First-principles data

crystal & symmetry & system & functional & remark & shortest Ga-Sb bond (at the Sb core) [Å] & longest Ga-Sb bond (at the Sb core) [Å] & Sb-Sb bond length (at the Sb core) [Å] \\
\hline
GaSb (gallium(III) antimonide) & No. 216 & 30-degree Shockley partial, Burgers vector 1/6⟨112⟩, line along ⟨110⟩, glide plane (111), core structure: glide set, with its core atoms paired along the line, dipole array with cores 21 Å apart & DFT (r2SCAN) & not checked against measurements & 2.61 & 2.76 & 2.93 \\